First-principles data

According to MACE-MPA-0 (machine-learned potential), Ag2Ga2SeTe3 [C2] has a formation energy of -0.35 eV per atom.

According to LDA, Mg5Sb [Cmmm] (remark: doubtful: it includes the strain energy of another functional's geometry) has a formation energy of -0.12 eV per atom.

At the PET-OMat-S+D3(BJ) (machine-learned potential) level, Sc2Ni [Fd-3m] shows a formation energy of -0.37 eV per atom.

According to MACE-MPA-0 (machine-learned potential), PbTiAlSnO6 [Pm] (remark: doubtful: it relaxed to a cell whose proportions differ from the given one's by over 8%) has a formation energy of -2.29 eV per atom.

According to MS1, ZrNb5Ir2 [P-4m2] (remark: doubtful: it includes the strain energy of another functional's geometry) has a formation energy of -0.46 eV per atom.

Experimentally, SiS2 (Ibam) has a formation enthalpy of -0.8658 eV/atom (298 K). According to PBEsol, HP2-silicon disulfide has a formation energy of -0.67 eV per atom.

At the PBEsol level, Al8C2S5O3 [P1] shows a formation energy of -1.29 eV per atom.

At the vdW-DF-C09 level, Sn2ZrTiS4Se4 [P-1] (remark: doubtful: it includes the strain energy of another functional's geometry) shows a formation energy of -0.91 eV per atom.

According to PBEsol, WPt2Cu [P4/mmm] has a formation energy of -0.28 eV per atom.

According to HSE06, Li4SO3H4 [Pm] has a formation energy of -1.39 eV per atom.

According to TM, Ta2VN3 [R32] has a formation energy of -1.25 eV per atom.

According to LDA, Sb4STe5 [C2/m] (remark: doubtful: it includes the strain energy of another functional's geometry) has a formation energy of -0.14 eV per atom.

According to rev-vdW-DF2, Ta2WTe4S2 [Cm] has a formation energy of -0.49 eV per atom.

At the rMS-RPBEl level, MgHf2Ni2 [P4/mbm] (remark: doubtful: it includes the strain energy of another functional's geometry) shows a formation energy of -0.39 eV per atom.

At the PBEsol level, PbCd2SeTe2 [Cm] shows a formation energy of -0.33 eV per atom.

At the SCAN level, Sc6SnGeN [F-43m] (remark: doubtful: it includes the strain energy of another functional's geometry) shows a formation energy of -0.89 eV per atom.